First-principles data

r2SCAN predicts that Ga in an interstitial position in titanium selenide Ti<sub>3</sub>Se (Cmcm, no. 63) has a change in total magnetic moment of the cell on adding one Ga atom of 0.00 μ_B. r2SCAN predicts that Ga in an interstitial position in orthorhombic B<sub>3</sub>Ni<sub>4</sub> has a change in total magnetic moment of the cell on adding one Ga atom of 0.00 μ_B.